Computed values

1. P63mc BeO(0001)A on P42/mnm MgF2(101), fit 4: r²SCAN+rVV10 with HSE06 band edges hole barrier from the film into the substrate 1.78 eV, electron barrier from the substrate into the film 1.74 eV
2. cubic RuSe₂(100) on trigonal CaMg₂As₂(101̄1): r²SCAN+rVV10 with HSE06 band edges hole barrier from the film into the substrate -0.974 eV, electron barrier from the substrate into the film -1.59 eV